Simulation summary

According to HSE06 at r²SCAN's lattice, a nitrogen–nitrogen defect pair (N$_{O}$–N$_{O}$) in magnesium oxide (+2 charge state, mmm symmetry) has a bond length r(N–N) in the defect center of 1.293 Å.